Calculated properties

| crystal | system | functional | remark | trap energy above the o-Hf0.5Zr0.5O2 valence band maximum, +1/-1 transition [eV] |
|---|---|---|---|---|
| O vacancy with added H near the interface of orthorhombic Hf0.5Zr0.5O2(100) on amorphous Al2O3 | 0.0 Å from interface 1 on the amorphous Al2O3 side | HISS | one site in one model; the same calculation in HSE06 missed its lab check | 5.81 |